Within HSE06, tetragonal CsCdAs [P4/nmm] is found to have an electron effective mass m* of 0.24 mₑ. Within vdW-DF3-opt2, InGaSTe [P-3m1] is found to have a heat of formation of -0.4 eV/atom. tetragonal Ba4AuGa [P4/mmm] was studied in SG4, where its heat of formation equals -0.3 eV/atom. tetragonal Zr4HfRu [P4/mmm] was studied in HSE06, where its C33 equals 149.0 GPa, its C44 equals 71.88 GPa, its Poisson's ratio (Voigt–Reuss–Hill average) equals 0.277, its vL (polycrystal) equals 4.798 km s⁻¹, its S-wave velocity of the polycrystalline material equals 2.663 km s⁻¹ and its θD from elastic constants equals 319.5 K. Within r2SCAN, In5GaS8 [I-4] (at 6 GPa) is found to have an electronic DOS in a window of about ±0.4 eV centered on the Fermi energy of 0.181 states/eV per atom. Within r2SCAN, orthorhombic Ta4Pd [Fmmm] is found to have a frequency of the lowest Γ-point optical mode (negative values denote imaginary frequencies) of 43.77 cm-1. PtCoO2 [R-3m] was studied in optB86b-vdW, where its ⟨vF⟩ equals 5.271 10⁵ m/s. Within r2SCAN, orthorhombic Ba2Cd2Au4ZnAg [C222] is found to have a lattice parameter a of 6.336 Å, a lattice constant b of 12.38 Å, a lattice constant c of 6.295 Å, a crystallographic density Dx of 9.822 g/cm³ and an average nearest-neighbor distance ⟨dNN⟩ of 2.877 Å.